DFT results

Crystal  Space group  Functional  Reciprocal screening length [Å⁻¹]
ZnO  F-43m  a fit to the RPA's screening (on r2SCAN's bands)  1.39
Tl2AgAl3Si3O12  Cc  a fit to the RPA's screening (on r2SCAN's bands)  1.24
As2Se5  Fdd2  a fit to the RPA's screening (on r2SCAN's bands)  1.15
NbTlO2F2  Cc  a fit to the RPA's screening (on r2SCAN's bands)  1.26